DFT results

According to transition-state theory on r2SCAN+rVV10, the reaction O-H* + Hf(NO3)4 → O-Hf(NO3)3* + HNO3 at a full inhibitor layer of acetic acid (bound by AcOH + OH* → C2H3O2* + H2O; 3.4 per nm²) on amorphous SiO2 with 4.1 OH/nm² (cell footprint 1.45 nm², gas pressure set to 10 Pa) (remark: not checked against measurements; one patch of a glass that a learned potential made; the slab has a lower form; with estimated vibrations) has an Arrhenius activation energy referenced to the adsorbed state at 250 °C of 1.63 eV, a log₁₀ of the Arrhenius prefactor for the surface reaction starting from the adsorbed state, in s⁻¹, at 250 °C of 13.1, a log10[k(250 °C)/s⁻¹] for the adsorbed precursor state reacting of -2.6, a log kb (base 10, backward reaction, s⁻¹) at 250 °C of 12.1 and a log10 of the probability of reaction per gas-surface collision at 250 °C of -8.7.